Calculated properties

crystal & space group & system & experiment & method & remark & result \\
\hline
InAlO$_{3}$ & R3c & -2% biaxial strain in the (0001) plane & - & HSE06@PBE & - & calculated band gap 3.99 eV \\
Cs2TiF6 & P-3m1 & +1.5% biaxial strain in the (0001) plane & unstrained Cs2TiF6 (P-3m1): density 4.1 g/cm³; unstrained Cs2TiF6 (hexagonal, P-3m1): a = 6.15, c = 4.96 Å (X-ray diffraction) & PBEsol & - & unit cell dimension a 6.243 Å; lattice parameter c 4.929 Å; ρ 4.269 g/cc; average distance from each atom to its closest neighbor 2.163 Å; shortest bond length from Cs to its first coordination sphere 3.158 Å; longest Cs–neighbour distance in the first coordination sphere 3.237 Å \\
anhydrous calcium sulfate (CaSO$_{4}$) & F$\bar{4}$3m & +0.5% uniaxial strain along [001] & - & MACE-MPA-0+D3(BJ) (machine-learned potential) & - & lowest optical-branch frequency at the BZ center (negative for an imaginary mode) -66.59 1/cm \\
WMoN$_{2}$ & P3m1 & -1.5% biaxial strain in the (10-10) plane & - & PBE & - & energy difference ΔE with respect to the unstrained lattice 7.380 meV/atom; ⟨σ$_{∥}$⟩ (tension positive) -6.007 GPa \\
2H-copper(I) gallium oxide & P6$_{3}$/mmc & -1.5% biaxial strain in the (0001) plane, other dimensions held & - & PET-OMAD-S (machine-learned potential) & - & energy difference ΔE with respect to the unstrained lattice 5.135 meV/atom; ⟨σ$_{∥}$⟩ (tension positive) -5.214 GPa \\
Nb$_{3}$WSe$_{8}$ & Imm2 & - & - & GFN1-xTB (tight binding) & doubtful: this method may have relaxed the cell to another structure than the given one & electronic density of states near the Fermi level (within about 0.4 eV) 0.748 states/eV per atom \\
CsCl-type PdLi & Pm$\bar{3}$m & +2% biaxial strain in the (001) plane, other dimensions held & - & PBEsol & without LO-TO splitting & highest optical phonon frequency at Γ 377 1/cm \\
ZrWSiN & R3m & at 5 GPa & - & LDA & - & volume per atom 13.4 Å³/atom \\
HgZnS$_{2}$ & P3m1 & - & - & PBE & - & elastic stiffness coefficient c$_{44}$ 18.16 GPa; ν (Hill average) 0.337; polycrystalline longitudinal sound velocity 3.818 km/s; transverse elastic wave velocity in the polycrystal 1.893 km/s; Debye temperature from elastic wave velocities 220.9 K \\
GaAl4BN6 & P3m1 & - & - & PBEsol & - & electron effective mass 0.32 m₀ \\
CoRh & P4/mmm & at 12 GPa & - & PBE & - & unit cell dimension a 2.621 Å; lattice parameter c 10.52 Å; ρ 11.16 g/cc; average distance from each atom to its closest neighbor 2.504 Å; shortest bond length from Rh to its first coordination sphere 2.569 Å; longest Rh–neighbour distance in the first coordination sphere 2.669 Å \\
CuCdZnO$_{3}$ & P3m1 & - & - & SevenNet-l3i5 (machine-learned potential) & - & incompressibility 113 GPa \\
KCdSb & P4/nmm & +1.5% uniaxial strain along [110], other dimensions held & - & PBEsol & without LO-TO splitting & highest optical phonon frequency at Γ 141 1/cm \\
In$_{2}$PAs & P3m1 & - & - & PW91 & - & volume per atom 27.8 Å³/atom \\
CaCd$_{3}$Zn$_{2}$S$_{6}$ & P3m1 & - & - & PBEsol & - & ρ 4.100 g/cc; average distance from each atom to its closest neighbor 2.436 Å; unit cell dimension a 4.023 Å; lattice parameter c 20.24 Å; avg. NN distance at the Ca site (4 neighbors) 2.631 Å \\
1T-SnSSe & - & -0.5% biaxial strain in the (0001) plane & - & r2SCAN+D3(BJ) & - & volume per atom 24.4 Å³/atom \\
LaIn$_{3}$ & Pm$\bar{3}$m & - & - & WC & - & electronic density of states near the Fermi level (within about 0.2 eV) 0.524 states/eV per atom \\
TaRuRhCo & Pmmm & at 2.5 GPa & - & PBE & - & unit cell dimension a 3.764 Å; lattice parameter b 3.806 Å; lattice parameter c 3.847 Å; ρ 13.37 g/cc; average distance from each atom to its closest neighbor 2.677 Å; shortest bond length from Ta to its first coordination sphere 2.677 Å \\
Bi2Te & P4/nmm & - & - & LDA (VWN) & - & electronic density of states near the Fermi level (within about 0.2 eV) 0.629 states/eV per atom \\
Li$_{2}$CuBi & Fm$\bar{3}$m & at 16 GPa & - & PET-MAD-S 1.6 (machine-learned potential) & - & volume per atom 13.4 Å³/atom \\
palladium (Pd) & - & - & C44 71.7 GPa (fcc, 298 K) & optB88-vdW & - & elastic stiffness coefficient c$_{44}$ 60.64 GPa \\
MnGe3S2Se2 & Imm2 & +3% biaxial strain in the (001) plane & - & LDA & - & maximum spin magnetic moment on a single atom 4.734 μ_B \\
TaNb$_{2}$N$_{3}$ & Cm & -2.4% biaxial strain in the (001) plane & - & r²SCAN & - & unit cell dimension a 7.515 Å; lattice parameter b 2.878 Å; lattice parameter c 5.941 Å; ρ 10.79 g/cc; average distance from each atom to its closest neighbor 2.176 Å; shortest bond length from Nb to its first coordination sphere 2.173 Å \\
Fe2TeO6 & P42/mnm & spins alternating (100) planes & - & r2SCAN+rVV10 & doubtful: it includes the strain energy of another functional's geometry & ΔE relative to the FM-initialized calculation -782.0 meV per Fe atom \\